Q: What does HSE12s give for MgZrZn (space group P4/nmm)?
A: The lowest zone-center optical phonon frequency (negative if imaginary) is 83.26 cm^-1.

Task: estimate the PET-OMat-S+D3(BJ) (machine-learned potential) result for CdPbSeTe (space group P3m1) (3 GPa).
Answer: lowest zone-center optical phonon frequency (negative if imaginary) 18.53 cm^-1

Task: estimate the HSE06 hybrid DFT result for V2Ga3 (space group C2/m).
Answer: lowest zone-center optical phonon frequency (negative if imaginary) 120.6 cm^-1

Task: estimate the DFT (PBEsol) result for Y2ZnIn3 (space group Cm).
Answer: lowest zone-center optical phonon frequency (negative if imaginary) 24.87 cm^-1